Calculated properties

With SevenNet-0 (machine-learned potential), we obtain for Ga on the Sn site (site 2 of 4) in monoclinic ordered Sn0.3125Ge0.0625Si0.625 [No. 3] (1 of 10 replaced) a substitution energy of -0.26 eV.
With PET-MAD-S 1.6 (machine-learned potential), we obtain for a substitutional As atom (site 1 of 2) in 4H-Ge [No. 194] (1 of 32 replaced) a substitution energy of 0.41 eV.
Calculations on Sn substituting for Sb (site 3 of 6) in Ga7AsSb6 [Cm] (1 in 18) with GGA-PBE yield a substitution energy of 0.67 eV.
With PET-OMat-S (machine-learned potential), we obtain for Sb on the W site (next to 3 S and 3 Se) in trigonal ordered WS0.5Se1.5 [No. 156] (1 of 8 replaced) (remark: doubtful: it includes the strain energy of another functional's geometry) a substitution energy of 4.50 eV.
Calculations on B on the C site in hexagonal ScTaCO [No. 187] (1 of 8 replaced) with SevenNet-0 (machine-learned potential) yield a substitution energy of 0.92 eV.
Calculations on Ca on the Sr site in strontiofluorite (SrF2) (1 of 8 replaced) with PBE+D3 (remark: doubtful: it includes the strain energy of another functional's geometry) yield a substitution energy of 0.15 eV.
With GGA-PBE, we obtain for Ag on the Cu site (site 1 of 2) in tetragonal Cu2ZnHfS4 [No. 82] (1 of 8 replaced) a substitution energy of 0.27 eV.
Calculations on a substitutional Sb atom in trigonal Se (1 of 27 replaced) with MACE-MPA-0+D3(BJ) (machine-learned potential) (remark: doubtful: it relaxed to a cell whose proportions differ from the given one's by over 8%) yield a substitution energy of -0.43 eV.
Calculations on Sb on the As site in trigonal SrInAl2As [No. 156] (1 of 6 replaced) with GGA-PBEsol yield a substitution energy of 0.41 eV.
Calculations on Cu on the Mn site in tetragonal MnZnS2 [No. 123] (1 of 8 replaced) with r²SCAN (remark: doubtful: it includes the strain energy of another functional's geometry) yield a substitution energy of 1.12 eV.
Calculations on Hg substituting for Al (6-fold site) in θ-Al2O3 [C2/m] (1 in 12) with LDA (remark: doubtful: it includes the strain energy of another functional's geometry) yield a substitution energy of 9.22 eV.
Calculations on Cl on the Se site (site 1 of 2) in orthorhombic ordered W0.75Mo0.25SSe [No. 25] (1 of 8 replaced) with SevenNet-0 (machine-learned potential) (remark: doubtful: it includes the strain energy of another functional's geometry) yield a substitution energy of 0.22 eV.